* rock-salt TiC [Fm-3m]: DFT-PBEsol density of states within about 0.2 eV of the Fermi level 0.152 states/eV per atom, mean Fermi velocity 5.622 10⁵ m/s
* Fe2P-type Pd₂Ge, -1.5% (0001) biaxial strain: DFT-PBE density of states within about 0.2 eV of the Fermi level 0.232 states/eV per atom, energy relative to the unstrained cell 2.734 meV/atom, mean in-plane stress, positive in tension -1.730 GPa